According to r²SCAN, SrLi4P2 (space group R-3m, #166) has an effective longitudinal optical phonon frequency of 37 meV.
According to r2SCAN+rVV10 and r2SCAN, BaS3 (barium trisulfide) (space group P-42_1m, #113) has an effective longitudinal optical phonon frequency of 22 meV.
According to r²SCAN, RbUO2(NO3)3 (rubidium uranyl nitrate) (space group R-3c, #167) has an effective longitudinal optical phonon frequency of 26 meV.
At the r²SCAN level, TiFeRuSi (space group F-43m) shows an effective longitudinal optical phonon frequency of 50 meV.
At the r2SCAN+rVV10 and r2SCAN level, Ca4As2Te (space group Fd-3m, #227) shows an effective longitudinal optical phonon frequency of 26 meV.
According to r²SCAN, MgCN2 (magnesium cyanamide) (space group R-3m, #166) has an effective longitudinal optical phonon frequency of 71 meV.
According to r²SCAN, CuSiAsS (space group R3m) has an effective longitudinal optical phonon frequency of 43 meV.
At the r2SCAN+rVV10 and r2SCAN level, TiHf2S6 (space group C2/m, #12) shows an effective longitudinal optical phonon frequency of 30 meV.
At the r²SCAN level, Ti(IO3)4 (space group P-1) shows an effective longitudinal optical phonon frequency of 57 meV.
According to r²SCAN, Bi2Si3O9 (space group P6_3/m, #176) has an effective longitudinal optical phonon frequency of 60 meV.
At the r²SCAN level, Ba7PtB6O18 (space group R-3, #148) shows an effective longitudinal optical phonon frequency of 44 meV.
According to r²SCAN, LaSeF (lanthanum fluoride selenide) (space group P6_3/mmc, #194) has an effective longitudinal optical phonon frequency of 32 meV.